Simulation summary

Crystal  Symmetry  System  Functional  Remark  Result
gas-phase reaction Al(CH3)ClF → AlCl + CH3F  -  -  r2SCAN-D4//PBE0-D3(BJ)  not checked against measurements  298 K enthalpy of reaction 361.8 kJ/mol
wurtzite aluminum nitride  P63mc, hexagonal  Gd on the Al site (Gd_{Al}), neutral point defects, number density 1·10²⁰ cm⁻³  r2SCAN + T-matrix and Boltzmann transport  this method missed its lab check  average inverse relaxation time for phonon-defect scattering at 2 THz 12 ns⁻¹; average inverse relaxation time for phonon-defect scattering at 3 THz 770 ns⁻¹; average inverse relaxation time for phonon-defect scattering at 4 THz 170 ns⁻¹; average inverse relaxation time for phonon-defect scattering at 6 THz 83 ns⁻¹; average inverse relaxation time for phonon-defect scattering at 8 THz 97 ns⁻¹; average inverse relaxation time for phonon-defect scattering at 12 THz 86 ns⁻¹
amorphous In-Ga-Zn-O (In:Ga:Zn = 1:3:2)  -  O atom (bonded to 1 In, 1 Ga and 2 Zn; 3.37 Å from the defect) at an O vacancy holding one H (charge +1; as H on metal; the missing O was bonded to 1 In and 2 Ga; nearest metals Ga at 1.8 Å, In at 2.1 Å, Ga at 2.8 Å, Ga at 3.2 Å and Ga at 3.2 Å)  r2SCAN  such values missed their lab check; a learned potential made the glass  ¹⁷O quadrupole coupling constant (C_Q) -2.93 MHz; quadrupolar asymmetry parameter ηQ 0.65
silicon carbide  P63mc, hexagonal  substitutional Hf on the Si site at the (4,2) single Shockley stacking fault on the (0001) plane, 6H, Zhdanov sequence towards the Si face, q = 0  PBEsol on r2SCAN geometries  not checked against measurements  segregation energy at the site closest to the fault plane (negative = bound) 0.143 eV; minimum segregation energy among sites near the fault, negative if attractive -0.010 eV
vacuum-separated ZrO2 (110) slab containing 8 cation planes and constructed from the cubic structure (space group Fm-3m)  -  bare surfaces  r2SCAN+rVV10  not checked against measurements; the film left that phase as it relaxed, and what it became depends on the search  interlayer separation Δz between cation planes 1 and 2 (plane 1 at the surface, two-face average) 1.272 Å; interlayer separation Δz between cation planes 2 and 3 (plane 1 at the surface, two-face average) 2.317 Å; interlayer separation Δz between cation planes 3 and 4 (plane 1 at the surface, two-face average) 1.519 Å; interlayer separation Δz between cation planes 4 and 5 (plane 1 at the surface, two-face average) 2.086 Å
elementary step AlH3Br* + TaBr4* → TaHBr4* + AlH2Br* on Al-terminated Al3Ta(110)  -  -  rev-vdW-DF2  -  Al–H distance in the transition state, breaking bond 2.25 Å; TS H···Ta distance (bond formation) 3.02 Å; ν‡ (magnitude of the imaginary frequency, fixed slab) 245 cm⁻¹; Q_ads^TS (Bader, net) -2.98 e; change in forward activation energy on including zero-point energy -0.04 eV
amorphous Al2O3 with 7.2 OH per nm²  -  reaction OH* + APTES → C9H22NO3Si* + H2O (APTES = (3-aminopropyl)triethoxysilane), 1.11 nm² cell, gas at 10 Pa  transition-state theory on r2SCAN+rVV10  this method missed its lab check on sticking probabilities; a lower path may exist; crowded by its periodic images; one patch of a glass that a learned potential made; the slab has a lower form; with estimated vibrations  log10 of the site-normalized net reaction rate in s⁻¹ at 150 °C, with competing channels neglected -6.6; log10 of the site-normalized net reaction rate in s⁻¹ at 250 °C, with competing channels neglected -3.0; log10 of the site-normalized net reaction rate in s⁻¹ at 350 °C, with competing channels neglected -0.7; log10 of the site-normalized net reaction rate in s⁻¹ at 450 °C, with competing channels neglected -0.8
one silver atom on free-standing graphene with a double vacancy whose 4 edge atoms are replaced by nitrogen  -  at the energy maximum along the penetration reaction coordinate  r2SCAN+rVV10  -  absolute out-of-plane displacement from the sheet mid-plane 0.92 Å; q_Bader(Ag) 0.76 e; Hirshfeld spin moment of Ag 0.20 μ_B; spin moment of the whole cell (N↑ − N↓) 1 μ_B; shortest Ag-N distance 2.12 Å; energy penalty for distorting the sheet 0.55 eV